## AlAu3LaSi in P2/m, No. 10
DFT-PBEsol results
remark: doubtful: it includes the strain energy of another functional's geometry
formation energy: -0.58 eV per atom

## Bi2F2NbSb in P-6m2, No. 187
DFT (LDA) results
average DOS within approximately ±0.2 eV of the Fermi level: 0.438 states/eV per atom